[WC] β-tin silicon [I4_1/amd, tetragonal], (110) slab, 11.8 Å film: vacuum work function = 4.73 eV; vs experimental value: Si (Fd-3m): work function 4.7 eV (single crystal, (110) face, clean reconstructed surface)
[DFT-PBEsol] rhombohedral Si2CGe [R3m, rhombohedral], (11-20) slab, 10.1 Å film: vacuum work function = 4.48 eV
[DFT-PBE] orthorhombic Ni2PdPt [Pmmm, orthorhombic], (110) slab, 6.5 Å film: vacuum work function = 5.15 eV
[DFT-PBEsol] cubic GaPt [P2_13, cubic], (110) slab, 3.5 Å film: vacuum work function = 4.71 eV